First-principles data

Crystal	Symmetry	Case	Theory	Result
(10-11) WC-type hafnium monosulfide surface	P-6m2, No. 187	-	r²SCAN	γ_surf 1.76 J m-2
C15 LaNi2	-	-	phonons alone in r2SCAN, at 300 K	electronic mean free path ℓ at T = 300 K calculated with r²SCAN 5.2 nm
HgIn4Te2Se	P2/m, No. 10	-	r2SCAN+rVV10	mean atomic volume 27.6 Å3/atom
NaSbTeO6	P-31c, No. 163	-	r²SCAN	calculated electronic band gap 3.28 eV
ordered Ba0.5Sr0.5CuO2	P4/mmm, No. 123	start: r²SCAN+U	G₀W₀@r2SCAN+U	bandgap from one-shot GW on top of r2SCAN+U 1.73 eV; smallest direct QP gap between same-spin bands from one-shot GW on r2SCAN+U 2.23 eV; energy separation between spin-up and spin-down conduction band minima from single-shot GW on r2SCAN+U 0.00 eV; exchange splitting of the valence band maximum from G₀W₀ on top of r²SCAN+U 0.00 eV
Ge5Te6	R-3m, No. 166	-	r2SCAN+rVV10	r2SCAN isotope effect P = (κ_pure − κ_nat)/κ_nat on the lattice thermal conductivity at 300 K 1.2 %
CaPd2Al	P6_3/mmc, No. 194	-	r²SCAN	modulus of rigidity (G) 33 GPa; Young's modulus 84 GPa
RbIn3S5	P2/m, No. 10	-	HSE06	high-frequency dielectric constant 5.35; frequency of the lowest-lying optic mode at the zone centre -17 cm⁻¹; highest phonon frequency at Γ with the non-analytical term correction 352 cm⁻¹
TlGaTe2	I4/mcm	-	AMSET without the carriers' screening of phonons (r2SCAN's bands fitted to HSE06's, with spin-orbit coupling)	relative contribution of polar optical phonons to hole scattering in the pure crystal at 600 K 96 %; AMSET p-type PF_best/PF_worst at 600 K and the optimal doping for the best axis 7.4; maximum p-type power factor along the best axis at 600 K from AMSET 14.2 μW/(cm K²); AMSET electrical conductivity at 600 K for a hole concentration of 10¹⁹ cm⁻³ 12 S/cm; hole mobility at p = 10¹⁹ cm⁻³ and 600 K (AMSET) 7 cm2/V·s
T2-MgAl2C2	-	-	r2SCAN+rVV10	BTE-calculated LTC along the a axis at 300 K using r2SCAN 22.70 W/(m·K); κ_ph(300 K) parallel to b from the Peierls–Boltzmann equation at the r²SCAN level 22.70 W/(m·K); r2SCAN BTE lattice thermal conductivity along c at 300 K 15.09 W/(m·K); Λ_50 at 300 K (phonon BTE, r2SCAN) 31.9 nm; lattice contribution to the thermal conductivity at 300 K (directional average, single isotope per element, r2SCAN + BTE) 20.70 W/(m·K); r2SCAN BTE 4ph share of heat-carrying phonon scattering at T = 300 K 7.1 %
Sc2BiP	R-3m, No. 166	-	Eliashberg theory (on r2SCAN's linear response, with PBEsol's spin-orbit correction)	linear specific heat coefficient γ_el (r2SCAN, incl. any SOC correction) 3.36 mJ/(mol K²); T_c (anisotropic Eliashberg, r2SCAN, any SOC correction included) 0.0 K; electron-phonon coupling parameter λ_el-ph 0.21; superconducting T_c within the isotropic approximation to Eliashberg theory 0.0 K; λ⟨ω²⟩ (r2SCAN, with any SOC correction) 122 meV²; r2SCAN logarithmically averaged phonon energy ħω_log, with the spin-orbit coupling correction if any 18.8 meV
V4AlSn	P3m1, No. 156	-	r²SCAN	transport spin polarization (negative if minority spins dominate) 9 %; ħω_p (minimum over directions) 2.15 eV; ħω_p (largest principal component) 3.06 eV; product of bulk resistivity and electron mean free path 19.2 10⁻¹⁶ Ω m²; minimum ρλ over the transport axes 16.5 10⁻¹⁶ Ω m²; highest ρλ among the transport axes 28.5 10⁻¹⁶ Ω m²